Simulation summary

TaRuN (P4/nmm), (100) surface, 6.0 Å film
functional: PET-OMat-S (machine-learned potential)
E_surf: 2.6 J m-2

BaAlSiH (P3m1), (11-20) surface, 4.3 Å film
functional: DFT (PBEsol)
calculated minimum vertical band gap: 0.671 eV

LiAg2Cd (Fm-3m)
functional: LAK
DOS within ~0.4 eV of EF: 0.287 states/eV per atom

GaAl2As3 (Immm)
functional: DFT (PBEsol)
compression modulus: 87 GPa

Bi2Sb2SeSTe4, sheet
functional: HSE06 hybrid DFT
remark: doubtful: it includes the strain energy of another functional's geometry
alloy formation energy referenced to the corresponding BiSbSeTe₂ and BiSbSTe₂ sheets: -3.348 meV per atom

HfZr (11-20) (No. 187), 12.9-Å-thick slab
functional: DFT (PBE)
remark: doubtful
DOS within ~0.2 eV of EF: 0.913 states/eV per atom

F₄MgZn (No. 113)
functional: DFT (PBE)
formation energy: -2.9 eV/atom

CSi3 (P-4m2), neutral Si vacancy (next to 2 C), 32-atom cell
functional: DFT (PBEsol)
DOS within ~0.4 eV of EF: 0.202 states/eV per atom

O₂SnSr (No. 14)
functional: DFT (PBEsol)
average bond length from Sr to its 6 closest atoms: 2.644 Å

NbP (P63/mmc), O substituting for P, 25% O
functional: DFT (PBEsol)
DOS within ~0.4 eV of EF: 0.406 states/eV per atom

LiBC5 (Amm2)
functional: PET-MAD-S 1.6 (machine-learned potential)
remark: without LO-TO splitting
top zone-centre optical mode: 1324 cm^-1

CoTe2 (P-3m1), sheet, 2 layers
functional: vdW-DF-C09
cleaving energy: 0.9 J m-2

AsCe₂P (No. 166)
functional: MACE-MPA-0 (machine-learned potential)
remark: without LO-TO splitting
top zone-centre optical mode: 232 cm^-1

Hf₃S₄Se₂, two-dimensional structure
functional: DFT (PBEsol)
nearest-neighbor distance averaged over all atoms: 2.552 Å
geometric thickness (center to center of the outermost atoms): 3.229 Å
unit-cell parameter a: 6.284 Å
b: 10.88 Å
average bond length from Se to its 3 closest atoms: 2.660 Å
average bond length from S to its 3 closest atoms: 2.524 Å

CsKO₆S₂Zn (No. 160)
functional: PW91
harmonic average of the effective mass of holes over crystal directions: 5.464 m₀
alloy formation enthalpy from the R-3m parent compounds Cs₂ZnS₂O₆ and K₂ZnS₂O₆: 7.041 meV per atom

PdSSe (100) (No. 29), 11.5-Å-thick slab
functional: DFT (PBEsol)
nearest-neighbor distance averaged over all atoms: 2.277 Å
extent of the slab's atomic coordinates along the surface normal: 10.36 Å
minimum atomic pair distance r_min: 2.225 Å